Computed values

TiV2Pd in P4_2/mmc by DFT-r2SCAN => largest local spin moment inside an integration sphere 1.00 μB
CdV2(P2O7)2 in P-1 by r²SCAN+U => Curie point 3.1 K, magnetic ordering temperature in the mean-field approximation 5.6 K, Weiss temperature 5.6 K, magnon bandwidth 3.0 meV, spin-wave stiffness 3.7 meV Å², A_exch 0.02 pJ/m
B8O in Cm by DFT-r2SCAN => mean Bader atomic volume of boron 6.9 Å^3, mean Bader atomic volume of oxygen 11.2 Å^3
NbMnCo in Imma by DFT-r2SCAN => Re(ε) at 633 nm 2.7, imaginary part of the dielectric constant at a wavelength of 633 nm 31
C7H13IO5 in C2 by r²SCAN+rVV10 => I-site Vzz 105 ×10²¹ V/m², asymmetry parameter η of the I EFG tensor 0.13, absolute value of eQV_zz/h at the iodine nucleus 1746 MHz, I NQR frequency ν_NQR (highest line) 522 MHz
Sr2PtRuO6 in C2/m by DFT-HSE06 => calculated band gap 1.1 eV
ScZrPTe in R3m by DFT-r2SCAN => resistivity × MFP, worst axis 149 ×10⁻¹⁶ Ω m²
Lu6IrBr10 in P-1 by r²SCAN+rVV10 shifted to the HSE06 gap => 589 nm refractive index for polarization 37° off the c-axis 2.62, refractive index for 589 nm light polarised at an angle of 32° to the b-axis 2.69, RI at 589 nm (vibration direction 30° from a) 3.02